Simulation summary

| formula | space group | case | theory | result |
|---|---|---|---|---|
| Sc6Al2O | Fm-3m | - | r2SCAN | theoretical density 3.279 g/cm^3; average nearest-neighbor distance 2.395 angstrom; unit-cell edge length a 8.829 angstrom; average nearest-neighbor distance around Al (CN = 12) 3.121 angstrom |
| CaMg4La5 | P4/mmm | (110) surface plane, 11.1 Å thick layer | r2SCAN | average nearest-neighbor distance 3.394 angstrom; height difference between the highest and lowest nuclei in the film 8.525 angstrom; minimum nearest-neighbour distance 3.287 angstrom |